First-principles data

| Crystal | Case | Theory | Remark | d_O-Ti [Å] | Length of the O-Ti bond to the adsorbed species [Å] | Hydrogen-bond distance to the H of the donor O–H group [Å] |
|---|---|---|---|---|---|---|
| hydroxylated anatase TiO₂(001) surface (4.7 terminal OH/nm²) | surface O atom (bonded to Ti, and to Ti of the adsorbate; accepting an H bond from O; 0.1 Å above the adsorbate-free surface's top heavy atom) beside the adsorbed product of the step O-Ti(NMe2)3* + O3 → O-Ti(NMe2)2(NMeCH2-OOOH)* (earlier: Ti(NMe2)4 binds at O-H and loses NMe2 as HNMe2), coverage 0.78 × 10¹⁴ cm⁻² | r2SCAN+rVV10 | the real surface's full reconstruction is left out; the product may have lower forms | 1.81 | 1.89 | 1.58 |